DFT (r2SCAN) run on Na2NiTiO4 in P2/m, (111) surface finished: ionization energy = 4.20 eV
DFT (r2SCAN) run on NaCaMgAlS4 in Pc, (010) surface finished: ionization energy = 5.75 eV
r2SCAN+rVV10 run on GeAs2Se4 in R-3m, (0001) surface finished: ionization energy = 5.37 eV
DFT (r2SCAN) run on gold vanadium oxide (AuVO3) in Imma, (100) surface finished: ionization energy = 5.89 eV
DFT (r2SCAN) run on calcium gallium oxide (Ca2Ga2O5) in Ima2, (010) surface finished: ionization energy = 6.23 eV
DFT (r2SCAN) run on pyrochlore Sc2Si2O7 in Fd-3m, (110) surface finished: ionization energy = 6.39 eV
DFT (r2SCAN) run on yttrium zirconium tungsten nitride (Y7ZrW4N16) in P-1, (02-1) surface finished: ionization energy = 2.70 eV
DFT (r2SCAN) run on rubidium barium antimonide (RbBaSb) in Pnma, (100) surface finished: ionization energy = 2.41 eV
r2SCAN+U run on lutetium bismuth molybdenum oxide (Lu3BiMo2O12) in C2, (100) surface finished: ionization energy = 6.56 eV
r2SCAN+rVV10 run on Bi14O14(TeO3)4TeSe2 in Fmm2, (100) surface finished: ionization energy = 4.18 eV
DFT (r2SCAN) run on TlGaGeSiO6 in I41/a, (001) surface finished: ionization energy = 5.44 eV
DFT (r2SCAN) run on MgBeMn2Ga4Mo3O16 in P3m1, (11-20) surface finished: ionization energy = 5.02 eV
DFT (r2SCAN) run on 2H-BaNiO3 in P63/mmc, (10-10) surface, no spin finished: ionization energy = 3.88 eV
DFT (r2SCAN) run on BaAs2O6 in P63/mcm, (10-12) surface finished: ionization energy = 6.97 eV
DFT (r2SCAN) run on gamma-CuI in F-43m, (100) surface finished: ionization energy = 5.21 eV; vs observed: CuI (F-43m): ionisation energy 6 eV (photoemission threshold)
DFT (r2SCAN) run on BaSrW2O2N4 in Pc, (010) surface finished: ionization energy = 5.67 eV
r2SCAN+rVV10 run on cesium lanthanum silver telluride (CsLa2Ag3Te5) in Cmcm, (010) surface finished: ionization energy = 3.65 eV
r2SCAN+rVV10 run on lead lanthanum tin sulfide (Pb3La2Sn3S12) in Pmc21, (010) surface finished: ionization energy = 6.40 eV
DFT (r2SCAN) run on Rb2CdZn2GeTe6 in P212121, (101) surface finished: ionization energy = 4.72 eV
DFT (r2SCAN) run on pseudobrookite MgTi2O5, (100) surface finished: ionization energy = 7.13 eV
DFT (r2SCAN) run on actinium oxide (Ac2O3) in P-3m1, (01-11) surface finished: ionization energy = 4.63 eV
DFT (r2SCAN) run on chalcopyrite MgSiN2, (110) surface finished: ionization energy = 5.48 eV
r2SCAN+rVV10 run on Cs2NaNi3RhTe6 in R-3m, (0001) surface, without spin polarization finished: ionization energy = 2.38 eV
r2SCAN+D4 run on GaGeSe in P-3m1, (0001) surface finished: ionization energy = 5.04 eV
DFT (r2SCAN) run on zinc beryllium oxide (ZnBe26O27) in F-43m, (110) surface finished: ionization energy = 7.28 eV
r2SCAN+rVV10 run on RbRu(CN)3 in Fm-3m, (100) surface finished: ionization energy = 5.24 eV
DFT (r2SCAN) run on Y2BiSe4 in Imma, (011) surface finished: ionization energy = 4.21 eV
DFT (r2SCAN) run on GaAl3As4 in P-4m2, (114) surface finished: ionization energy = 5.52 eV
r2SCAN+D4 run on PtSe2 in R-3m, (0001) surface finished: ionization energy = 5.75 eV
DFT (r2SCAN) run on titanium tin oxide (TiSn2O4) in P42/mbc, (110) surface finished: ionization energy = 4.95 eV
DFT (r2SCAN) run on zircon-type YAsO4, (100) surface finished: ionization energy = 7.78 eV
r2SCAN+rVV10 run on Cs2SiTe3 in C2/m, (11-1) surface finished: ionization energy = 4.19 eV